| Crystal | Case | Theory | Remark | Result |
|---|---|---|---|---|
| OH-terminated α-cristobalite SiO2(101) with 4.9 single Si-OH groups per nm² | band of the Si-O stretch of OH bonded to Si (mixed with the bend of OH bonded to Si; motion of the slab's own bonds; the higher in wavenumber of 2 such; one mode per cell) at the reacting site before the step O-H* + Ir(MeCp)(chd) → O-Ir(chd)* + MeCpH (chd = 1,3-cyclohexadiene), 1.6 nm² cell | r2SCAN+rVV10 | - | mean bond length ⟨r⟩ of the stretching bonds 1.629 Å; longitudinal interatomic force constant (Cartesian IFC) of the bond 26.5 eV/Å²; relative contribution of the named vibration to the band 45 % |
| hydroxylated m-HfO2(-111) surface (OH coverage: 2.3 nm⁻² terminal, 2.3 nm⁻² bridging) | band of the antisymmetric Si-C stretch of CH3 bonded to Si (mixed with the rock of CH3 bonded to Si; 2 modes per cell) at the reacting site after the step O-H* + SiMe3Cl → O-SiMe3* + HCl, 1.3 nm² cell | r2SCAN+rVV10 | the product may have lower forms | mean bond length ⟨r⟩ of the stretching bonds 1.870 Å; longitudinal interatomic force constant (Cartesian IFC) of the bond 14.6 eV/Å²; relative contribution of the named vibration to the band 52 % |
| otherwise H-covered Si(110) | band of the symmetric Ge-H stretch of GeH3 bonded to Ge (one mode per cell) at the reacting site after the step Ge2H6(g) → Ge2H5* + H* (at two bonded surface atoms (bare Si and bare Si)), 1.3 nm² cell | PBEsol | the product may have lower forms | mean bond length ⟨r⟩ of the stretching bonds 1.536 Å |
| β-Si3N4(0001) with surface densities of 6.0 nm⁻² for NH2 and 6.0 nm⁻² for NH | band of the antisymmetric Si-N stretch of N bonded to Hf and three Si (mixed with the skeletal bend at Si bonded to four N; the higher in wavenumber of 2 such; 4 modes per cell) at the reacting site after the step N-Hf(NH2)(NMe2)2* + NH3 → N-Hf(NH2)2(NMe2)* + HNMe2 (earlier: Hf(NMe2)4 binds at N-H and loses NMe2 as HNMe2, then NH3 replaces the grafted group's NMe2 with NH2, releasing HNMe2), 1.5 nm² cell | PBEsol | another conformer than in r2SCAN+rVV10; the product may have lower forms | mean bond length ⟨r⟩ of the stretching bonds 1.734 Å |
| amorphous InGaZnO4 with 6.9 OH/nm² | band of the C-C stretch of CH3 bonded to C (mixed with the rock of CH3 bonded to C; the lower in wavenumber of 2 such; 2 modes per cell) at the reacting site after the step O-H* + Si(OEt)4 → O-Si(OEt)3* + EtOH, 1.2 nm² cell | r2SCAN+rVV10 | one small patch, and a learned potential made the glass; the product may have lower forms | mean bond length ⟨r⟩ of the stretching bonds 1.512 Å; longitudinal interatomic force constant (Cartesian IFC) of the bond 19.5 eV/Å²; relative contribution of the named vibration to the band 36 % |
| hydroxylated α-Al2O3(1-102), with 4.1 terminal OH and 4.1 bridging OH per nm² | band of the antisymmetric Si-C stretch of CH3 bonded to Si (mixed with the rock of CH3 bonded to Si; one mode per cell) at the reacting site after the step O-H* + SiMe3(NMe2) → O-SiMe3* + HNMe2, 1.2 nm² cell | r2SCAN+rVV10 | the product may have lower forms | mean bond length ⟨r⟩ of the stretching bonds 1.867 Å; longitudinal interatomic force constant (Cartesian IFC) of the bond 14.8 eV/Å²; relative contribution of the named vibration to the band 53 % |
| pristine Mo(110) | band of the antisymmetric C-H stretch of CH3 bonded to three Mo (the higher in wavenumber of 2 such; one mode per cell) at the reacting site after the step AlMe3 → AlMe2* + Me*, 1.1 nm² cell | rev-vdW-DF2 | the product may have lower forms | mean bond length ⟨r⟩ of the stretching bonds 1.123 Å |